- tetragonal barium iridium phosphide (BaIr₂P₂) (I4/mmm): MS2 density of states within about 0.2 eV of the Fermi level 0.517 states/eV per atom
- monoclinic intermetallic CoPt₃ (C2/m), +1.2% biaxial strain in the (001) plane: HSE12s density of states within about 0.2 eV of the Fermi level 0.432 states/eV per atom, spin polarisation near the Fermi level -37.69 %, largest spin moment on one atom 2.633 μB, energy relative to the unstrained cell 4.134 meV/atom, mean in-plane stress, positive in tension 3.734 GPa; vs observed: unstrained CoPt3 (Cu3Au type, Pm-3m): ordered moment 1.64 μB (for Co, atomically ordered)
- A15 V₃Sn, -1.5% uniaxial strain along [110]: r²SCAN+rVV10 density of states within about 0.2 eV of the Fermi level 1.379 states/eV per atom, energy relative to the unstrained cell 0.827 meV/atom, uniaxial stress, positive in tension -0.854 GPa
- tetragonal intermetallic HfMnRu₂ (P4/mmm): hybrid DFT (HSE06) density of states within about 0.2 eV of the Fermi level 0.385 states/eV per atom, spin polarisation near the Fermi level 35.46 %, largest spin moment on one atom 4.157 μB
- tetragonal intermetallic Hf₂VPt (P4/mmm): DFT-LDA density of states within about 0.2 eV of the Fermi level 0.932 states/eV per atom, mean Fermi velocity 3.676 10⁵ m/s
- trigonal intermetallic PtZn₂ (P3̄m1), on the lattice of PtAu2: vdW-DF-C09 density of states within about 0.2 eV of the Fermi level 0.469 states/eV per atom, mean Fermi velocity 7.647 10⁵ m/s
- Ba2CuO3 (Immm), -0.5% uniaxial strain along [001]: DFT (PBEsol) density of states within about 0.2 eV of the Fermi level 0.115 states/eV per atom, energy relative to the unstrained cell 0.172 meV/atom, uniaxial stress, positive in tension -0.673 GPa
- SrYZn2Si2 (P-3m1): optB88-vdW density of states within about 0.2 eV of the Fermi level 0.459 states/eV per atom
- hexagonal intermetallic TiAuAl (P6̄m2): DFT (PBEsol) density of states within about 0.2 eV of the Fermi level 0.810 states/eV per atom, mean Fermi velocity 2.991 10⁵ m/s, shear modulus (Hill average) 66.68 GPa, Young's modulus (Hill average) 172.9 GPa, elastic constant C11 261.2 GPa, elastic constant C12 126.8 GPa
- tetragonal barium gallium germanide (BaGa₄Ge₃) (P4/mmm): AM05 density of states within about 0.2 eV of the Fermi level 0.339 states/eV per atom
- tetragonal intermetallic Mg₂PtAg (P4/mmm): LAK (remark: doubtful) density of states within about 0.2 eV of the Fermi level 0.311 states/eV per atom
- hexagonal HfZrAsP (P6₃mc): MS2 density of states within about 0.2 eV of the Fermi level 0.238 states/eV per atom
- tetragonal rubidium iridium arsenide (RbIr₂As₂) (I4/mmm): DFT (r2SCAN) density of states within about 0.2 eV of the Fermi level 0.257 states/eV per atom
- tetragonal intermetallic NbCu₂Al₃ (P4/mmm), on the lattice of NbPd2Al3: r²SCAN+SOC density of states within about 0.2 eV of the Fermi level 0.375 states/eV per atom
- hexagonal barium silver gold arsenide (Ba₂AgAuAs₂) (P6̄m2): vdW-DF-C09 density of states within about 0.2 eV of the Fermi level 0.023 states/eV per atom
- tetragonal intermetallic TiRhAl₂ (P4mm), on the lattice of TiAgAl2: LAK density of states within about 0.2 eV of the Fermi level 0.613 states/eV per atom, mean Fermi velocity 3.144 10⁵ m/s
- orthorhombic intermetallic Ni₂CoIn₃ (Cmmm): HISS density of states within about 0.2 eV of the Fermi level 0.346 states/eV per atom
- cubic intermetallic TiNiCuAl (F4̄3m), -0.5% biaxial strain in the (001) plane: hybrid DFT (HSE06) density of states within about 0.2 eV of the Fermi level 0.325 states/eV per atom, mean Fermi velocity 4.319 10⁵ m/s, energy relative to the unstrained cell 0.344 meV/atom, mean in-plane stress, positive in tension -0.833 GPa
- TiMoS2Te2 (P3m1), +1.5% shear strain between [11-20] and [0001]: rVV10 density of states within about 0.2 eV of the Fermi level 0.404 states/eV per atom, energy relative to the unstrained cell 0.124 meV/atom, shear stress 0.108 GPa
- hexagonal chromium nitride (CrN) (P6̄2m): optB88-vdW density of states within about 0.2 eV of the Fermi level 0.766 states/eV per atom, spin polarisation near the Fermi level 38.25 %, largest spin moment on one atom 1.227 μB; vs observed: CrN (phase not stated): ordered moment 2.36 μB (for Cr, 4.2 K, low-temperature distorted phase, neutron diffraction)
- tetragonal intermetallic MgYSn₂ (P4/mmm), +2.25% shear strain between [001] and [110]: SCAN density of states within about 0.2 eV of the Fermi level 0.434 states/eV per atom, mean Fermi velocity 7.558 10⁵ m/s, energy relative to the unstrained cell 1.253 meV/atom, shear stress 0.709 GPa
- trigonal intermetallic Fe₂Ga₃ (P3̄m1): DFT (PBEsol) density of states within about 0.2 eV of the Fermi level 0.667 states/eV per atom, spin polarisation near the Fermi level -57.65 %, shear modulus (Hill average) 61.98 GPa, Young's modulus (Hill average) 159.2 GPa, elastic constant C11 206.4 GPa, elastic constant C12 107.0 GPa
- orthorhombic copper tin telluride (Cu₂SnTe₃) (Imm2), +3% biaxial strain in the (010) plane, other dimensions held: HLE17 density of states within about 0.2 eV of the Fermi level 0.132 states/eV per atom
- ScNiCuZn (F-43m): DFT-LDA density of states within about 0.2 eV of the Fermi level 0.569 states/eV per atom, mean Fermi velocity 5.286 10⁵ m/s
- Ti6Ga2C (P4/mmm): PBEsol+SOC density of states within about 0.2 eV of the Fermi level 1.058 states/eV per atom
- Y4ZrCu (P4/mmm): DFT (PBEsol) density of states within about 0.2 eV of the Fermi level 1.175 states/eV per atom, shear modulus (Hill average) 29.85 GPa, Young's modulus (Hill average) 75.62 GPa, elastic constant C11 101.1 GPa, elastic constant C12 26.62 GPa, elastic constant C13 36.58 GPa
- RhCu2Al (P4/mmm): HSEsol density of states within about 0.2 eV of the Fermi level 0.180 states/eV per atom, mean Fermi velocity 8.392 10⁵ m/s
- tetragonal intermetallic BaPt₃Ga₄ (P4/mmm): N12 density of states within about 0.2 eV of the Fermi level 0.457 states/eV per atom
- BaNbRhAs2 (I-4m2): DFT (r2SCAN) density of states within about 0.2 eV of the Fermi level 0.735 states/eV per atom, Drude plasma energy (mean over directions) 1.904 eV, Drude plasma energy (in the basal plane) 2.133 eV, Drude plasma energy (along c) 1.331 eV, resistivity times mean free path, ρλ (mean over directions) 34.36 10⁻¹⁶ Ω m², resistivity times mean free path, ρλ (in the basal plane) 28.63 10⁻¹⁶ Ω m²
- tetragonal intermetallic Ti₂NiAu (P4mm): DFT-LDA density of states within about 0.2 eV of the Fermi level 0.732 states/eV per atom, mean Fermi velocity 2.996 10⁵ m/s, shear modulus (Hill average) 73.53 GPa, Young's modulus (Hill average) 194.9 GPa, elastic constant C11 243.9 GPa, elastic constant C12 160.2 GPa
- Si4GeSn3 (R3m): DFT (r2SCAN) density of states within about 0.2 eV of the Fermi level 0.164 states/eV per atom
- tetragonal vanadium carbide (V₄C) (I4₁/amd): DFT (r2SCAN) density of states within about 0.2 eV of the Fermi level 0.601 states/eV per atom